Calculated properties

anion dissociation (CF3O⁻ → CF3 + O⁻, gas phase), parent molecule: trifluoromethoxy radical; ωB97M-V//ωB97X-D3(BJ) (remark: not checked against measurements); dissociation energy at 0 K 7.27 eV
intermediate in the gas-phase exchange of ligands between InF3 and Al(CH3)2Cl to give InClF2 and Al(CH3)2F, S = 0, new bonds formed and old bonds not yet broken; PBE0-D3(BJ)//ωB97X-D3(BJ) (remark: not checked against measurements); enthalpy at 298 K relative to the separated reactants -204.8 kJ/mol
pristine (100) surface of TiN, reaction WF6 → WF5* + F* at a full inhibitor layer of butanethiol (bound by BuSH → C4H9S* + ½ H2; 5.6 per nm²), supercell area of 1.78 nm²; rev-vdW-DF2//r2SCAN+rVV10 (remark: not checked against measurements; other bonds change too; the inhibitors move aside, over an unknown barrier; the reference layer relaxed to a lower form); reaction energy (from the separated reactants to the adsorbed products) 0.39 eV
an O vacancy holding one H in amorphous In-Zn oxide (In:Zn = 5:1), mean over sites, Fermi level at the conduction band minimum, against ½O2 and ½H2; HISS (remark: a learned potential made the glass; not checked against measurements; some of its traps are shallow in r2SCAN, and may ionise in a larger cell); formation energy (charge -1) 4.63 eV
fully OH-covered 4H-SiC(0001) with one OH on each top Si site, reaction Ru(tmm)(CO)3 → Ru(tmm)(CO)2* + CO (Ru(tmm)(CO)3 = tricarbonyl(trimethylenemethane)ruthenium), supercell area of 0.98 nm²; HSE06-D3(BJ)//r2SCAN+rVV10 (remark: r2SCAN+rVV10 missed its lab check on barriers; a higher saddle may lie on the way; on the hexagonally stacked one of this polytype's two terraces); activation barrier (from the adsorbed state) 1.83 eV; transition-state energy (relative to the separated reactants) 1.33 eV
clean GaAs(001)-β2(2×4), reaction GaCl3(g) → GaCl2* + Cl* (dissociative adsorption; GaCl2 goes to the Ga atom and Cl to the As atom) at a threefold atom at the trench's edge and the dimer atom that it bears (bare Ga and bare As), surface supercell of 2.55 nm²; HSE06-D3(BJ)//r2SCAN+rVV10 (remark: r2SCAN+rVV10 missed its lab check on barriers; one fragment hasn't reached its own site; other bonds change too); reverse barrier 0.09 eV
amorphous Al2O3 with a surface OH density of 7.2 nm⁻², C atom (bonded to H, O and 2 C) of intact adsorbed iPrOH, surface coverage 0.90 nm⁻²; r2SCAN ΔSCF on r2SCAN+rVV10 geometries (remark: one small patch, and a learned potential made the glass; the surface is metastable, as it has a lower form); core-level C 1s binding energy (from the vacuum level of the adsorbate-free surface, calibrated to one measured line) 292.55 eV
low-density non-crystalline InGaZnO4 (mass density 4.75 g/cm³), O atom (bonded to 2 Ga and 1 Zn at 1.86 to 1.95 Å), undefected host, quenched structure no. 6; HSE06 on r2SCAN geometries (remark: such values missed their lab check; a learned potential made the glass); quadrupole coupling C_Q of ¹⁷O 5.94 MHz
W(110) (clean surface), Cl atom (bonded to Mo, and to W of the surface; one of 2 alike) of intact adsorbed MoCl5, surface coverage 0.88 nm⁻²; PBEsol ΔSCF on r2SCAN+rVV10 geometries (remark: its lab check passed, but had no case like this; may be in another magnetic state; at best metastable, as a reacted form is lower); core-level Cl 2p3/2 binding energy (from the Fermi level, calibrated to one measured line) 198.75 eV
appearance of Zr⁺ from gas-phase ZrCl under electron impact (co-products: Cl + 2 e⁻); ωB97M-V//ωB97X-D3(BJ) (remark: not checked against measurements; a ground state's spin is unsure; an atom's spin-orbit lowering may be too small); thermochemical threshold energy at 0 K 11.20 eV
bilayer of α-In2Se3 (fourfold side down) on α-In2Se3 (fourfold side up) sliding from AcBbA BaAcB to AcBbA CbBaC stacking, registry given bottom first, anions in caps; optB86b-vdW (remark: not checked against measurements; sensitive to the choice of valence shells); interlayer binding energy (in AcBbA CbBaC stacking) 19.14 meV/Å²; peak interlayer shear stress (out of AcBbA CbBaC stacking) 371 MPa
amorphous In-Ga-Zn oxide (In:Ga:Zn = 3:1:2), In atom (with a share of the trapped electrons; neighbours O at 2.15, 2.16, 2.23, 2.27 and 2.30 Å; nearest metal In at 2.96 Å; 4.3 Å from the defect) at interstitial H (charge -1; as a hydroxyl; nearest metals In at 2.7 Å, In at 2.8 Å, In at 2.8 Å, Ga at 2.9 Å and Zn at 3.3 Å); r2SCAN meta-GGA (remark: a learned potential made the glass; it may ionize in a larger cell; metals trap two of the electrons, and in HSE06 such forms are almost never as stable as charge +1); gain of s electrons in the atom's sphere (relative to the same atom without the defect) 0.08
hcp Ru, diffusion of interstitial O, path: the lowest for long-range travel along one line; r2SCAN meta-GGA; migration barrier 1.13 eV
gaseous AgS, name: silver monosulfide; ωB97M-V//ωB97X-D3(BJ); change in the cation's energy on relaxing from the neutral's geometry -0.05 eV; change in the anion's energy on relaxing from the neutral's geometry -0.01 eV
ordered Sc0.125Al0.875N [Cm], As substituting for Al, alloy with ordered site occupancy, 2a crystallographic site with 4 adjacent nitrogen atoms, 1.91 Å away on average; r2SCAN with HSE06 band edges (remark: a charge may not be stable; a further charge may be stable); lowest stable charge -4 e
a-InGaZnO (In:Ga:Zn = 1:1:4), O atom (bonded to 1 In, 1 Ga and 1 Zn; to 1 In, 2 Ga and 1 Zn without the defect; 3.97 Å from the defect) at interstitial H (charge -1; as a hydroxyl; nearest metals Ga at 2.4 Å, Zn at 2.5 Å, Zn at 2.6 Å, Ga at 2.8 Å and Ga at 3.0 Å); LAK on r2SCAN geometries (remark: such values missed their lab check; a learned potential made the glass; it may ionize in a larger cell; metals trap two of the electrons, and in HSE06 such forms are almost never as stable as charge +1); quadrupole coupling C_Q of ¹⁷O 3.54 MHz
the second transition state in the aqueous cleavage of the Si-Si bond of Si(OH)3-SiH3 (a cluster model of silicon) by water (helped by F⁻), 3 further explicit waters, etchant at 1 mol/L, associative path; at this point: Si-Si breaks and H transfer; B3LYP-D4/C-PCM; Si-Si distance (bond to the leaving group) 3.033 Å; magnitude of the imaginary frequency 139 cm-1
bare Ru(0001) versus amorphous Si3N4 with 4.3 NH2 and 4.3 NH per nm², initial uptake of bis(ethylcyclopentadienyl)ruthenium after the inhibitor N,N-dimethylaniline (100 Pa; a layer with a one-molecule gap in each cell wherever it stays), precursor at 10 Pa; transition-state theory on r2SCAN+rVV10 (no better than guessing on published processes) (remark: this method missed its lab check on sticking probabilities; first steps on ideal surfaces, not a film's selectivity; one patch of a glass that a learned potential made; the slab has a lower form; this approach missed its lab check on selectivity; uptake on Ru(0001) is rough; uptake on Si3N4 is rough); log10 of the uptake rate on Ru(0001) over that on Si3N4 (150 °C) 24.2; log10 of the uptake rate on Ru(0001) over that on Si3N4 (250 °C) 20.6; log10 of the uptake rate on Ru(0001) over that on Si3N4 (350 °C) 18.1
2H-MoSe2 (P63/mmc) substitutionally doped with niobium to 6.7×10²⁰ cm⁻³ (4.17% of the molybdenum sites), layered bulk crystal, periodic neutral dopants, pristine r2SCAN+rVV10 cell, no SOC; HSE06 on r2SCAN+rVV10 geometries (remark: not checked against measurements); number of free holes per dopant 1; calculated band gap of the undoped host 1.388 eV
amorphous In-Ga-Zn oxide (In:Ga:Zn = 1:4:1), Ga atom (bonded to 5 O at 1.83 to 2.02 Å), defect-free, quenched sample 1; HSE06 on r2SCAN geometries (remark: such values missed their lab check; a learned potential made the glass); quadrupole coupling C_Q of ⁷¹Ga -19.5 MHz
wurtzite AlN, W substituting for Al, defect conc. 1E20/cm3, q = +1, 2 unpaired e⁻, excl. free-carrier scattering; HSE06 (partly with r2SCAN force constants) + T-matrix and Boltzmann transport (remark: the same calculation in r2SCAN missed its lab check on dopants that give free carriers; the defect's scattering is probably a little low; leaves out scattering by the defect's spin or reorientation); mean phonon-defect scattering rate from the force-constant change alone (2 THz) 0.77 ns⁻¹; mean phonon-defect scattering rate from the force-constant change alone (3 THz) 5.4 ns⁻¹; mean phonon-defect scattering rate from the force-constant change alone (4 THz) 35 ns⁻¹; mean phonon-defect scattering rate from the force-constant change alone (6 THz) 74 ns⁻¹; mean phonon-defect scattering rate from the force-constant change alone (8 THz) 71 ns⁻¹; mean phonon-defect scattering rate from the force-constant change alone (12 THz) 48 ns⁻¹
gaseous VOF, name: fluorooxovanadium; ωB97M-V//ωB97X-D3(BJ) (remark: the singlet is spin-contaminated, so the true gap is probably about twice this); electronic energy of the singlet relative to the triplet 0.41 eV
a-InGaZnO (In:Ga:Zn = 5:1:6), In atom (bonded to 6 O; 3.30 Å from the defect) at interstitial H (charge -1; as H on metal; nearest metals Zn at 1.9 Å, In at 2.0 Å, In at 2.2 Å, Zn at 3.2 Å and Ga at 3.3 Å); r2SCAN meta-GGA (remark: not checked against measurements; a learned potential made the glass; usually not the lowest form at this charge; without the cell's charged background, about 0.2 eV higher per unit of positive charge; with the core hole its sign may differ); initial-state In 1s binding-energy shift (relative to its element's mean in the defect-free film) -0.30 eV; initial-state In 1s binding-energy shift (relative to the same atom without the defect) -0.08 eV
isolated system of one neutral chlorine atom and one neutral platinum atom, lowest state found, referenced to the free atoms; scalar-relativistic Hartree-Fock (remark: not checked against measurements); interaction energy (0.7 Å apart) 606.7 eV; interaction energy (0.8 Å apart) 365.2 eV; interaction energy (0.9 Å apart) 221.5 eV
amorphous SiO2 with 4.1 OH per nm², etch step (*O)2Si(OH)2 + HF(g) → (*O)2SiF(OH) + H2O(g) (HF replacing OH, with a neighbouring group of the surface as the proton's relay), at a site where one Si atom starts bonded to O at 1.60, O at 1.63, O at 1.64, O at 1.64 Å, 1.45 nm² cell; ωB97M-V//r2SCAN+rVV10 with a CCSD(T) cluster correction (remark: not checked against measurements; a better way to the gas may need less; one patch of a glass that a learned potential made; one site of one small amorphous model; the surface is metastable, as it has a lower form); desorption energy of the gaseous product 0.24 eV
gas-phase fragmentation of the loose ion–neutral complex CoCl2(NH3)⁻ to Cl⁻ + CoCl(NH3); ωB97M-V//ωB97X-D3(BJ) (remark: not checked against measurements); dissociation energy at 0 K 1.70 eV
bare TiSi2 (001) substrate (C54 phase), surface Si atom (bonded to Si and Ti, and to 2 O of the adsorbate; 0.4 Å above the adsorbate-free surface's top heavy atom) beside reacted O2 (split into 2 × O (on Si and Ti)), surface coverage 0.64 nm⁻²; PBEsol ΔSCF on r2SCAN+rVV10 geometries (remark: its lab check passed, but had no case like this; the thin slab distorts; the surface is metastable, as it has a lower form; other products may be lower); core-level Si 2p3/2 binding energy (from the Fermi level, calibrated to one measured line) 100.51 eV; core-level Si 2p3/2 binding-energy shift (relative to the substrate's own line) 1.35 eV
O vacancy near the interface in HfO2/SiO2/Si(001), 4.5 Å into the amorphous HfO2 from interface 2, the first interface of SiO2 with HfO2, total charge 0, reaction: the O vacancy + H2 → 2 H on its cations; HSE06 hybrid DFT (remark: one path at one site in one model; not checked against measurements); forward barrier 0.30 eV; reverse barrier 2.00 eV; reaction energy (final less initial state) -1.70 eV
a-InGaZnO (In:Ga:Zn = 4:1:1), O atom (bonded to 2 In and 2 Zn; 3.45 Å from the defect) at interstitial H (charge +1; as a hydroxyl; nearest metals In at 2.6 Å, Zn at 2.6 Å, In at 2.7 Å, In at 2.8 Å and Ga at 3.2 Å); r2SCAN meta-GGA (remark: not checked against measurements; a learned potential made the glass; without the cell's charged background, about 0.2 eV higher per unit of positive charge; with the core hole its sign may differ); initial-state O 1s binding-energy shift (relative to its element's mean in the defect-free film) -0.13 eV; initial-state O 1s binding-energy shift (relative to the same atom without the defect) 0.05 eV
Pt3Nb5O [P63/mcm], r2SCAN lattice parameters and atomic positions; r2SCAN with spin–orbit coupling + Boltzmann transport with a constant mean free path (remark: not checked against measurements); transverse orbital magnetoresistance Δρ/ρ (averaged over three axes, with field times mean free path at 100 T nm) 3.7 %; transverse orbital magnetoresistance Δρ/ρ (averaged over three axes, with field times mean free path at 1000 T nm) 90 %; longitudinal orbital magnetoresistance Δρ/ρ (averaged over three axes, with field times mean free path at 100 T nm) 1.6 %; longitudinal orbital magnetoresistance Δρ/ρ (averaged over three axes, with field times mean free path at 1000 T nm) 29 %
(Mg, Si)-codoped w-AlN with Mg on 8.33% and Si on 8.33% of cation sites, (0001) film, equibiaxial strain +1%, one SQS realization, cell contents Al40Mg4Si4N48; r2SCAN meta-GGA (remark: the same calculation in r2SCAN+rVV10 missed its lab check); optical permittivity perpendicular to c 4.23; optical permittivity along c 4.41
gaseous WCl5(OH2), name: aquapentachlorotungsten; ωB97M-V//ωB97X-D3(BJ); change in the anion's energy on relaxing from the neutral's geometry -0.33 eV